First-principles data

Formula; Case; Functional; Remark; Result
α-cristobalite SiO₂(101) at a surface fluorine coverage of 4.9 nm⁻²; N atom (bonded to 2 C and Sn, and to Si of the surface) of intact adsorbed Sn(NMe2)4, adsorbate coverage of 0.61 per nm²; r2SCAN+rVV10; -; "shortest bond length N-C 1.48 Å; longest bond length N-C 1.49 Å; bond length N-Sn 2.16 Å; bond length N-Si (to the surface) 1.99 Å; height above the adsorbate-free surface's top heavy atom 0.6 Å"
pristine tungsten (110) substrate; "N atom (bonded to 2 C and Hf, and to W of the surface; one of 3 alike) of intact adsorbed Hf(NEtMe)4, adsorbate coverage of 0.67 per nm²"; r2SCAN+rVV10; -; "shortest bond length N-C 1.47 Å; longest bond length N-C 1.48 Å; bond length N-Hf 2.15 Å; bond length N-W (to the surface) 2.36 Å; height above the adsorbate-free surface's top heavy atom 2.5 Å"
hydroxylated (111)-oriented slab of bixbyite In₂O₃ with 3.4 bridged OH groups per nm²; "N atom (in C8H25HfN4; bonded to 2 C and Hf, and to In of the surface) of reacted Hf(NMe2)4 (turned into C8H25HfN4 (with H from the slab, on In and O)), adsorbate coverage of 0.56 per nm²"; r2SCAN+rVV10; other products may be lower; "shortest bond length N-C 1.45 Å; longest bond length N-C 1.46 Å; bond length N-Hf 2.28 Å; bond length N-In (to the surface) 2.32 Å; height above the adsorbate-free surface's top heavy atom 0.6 Å"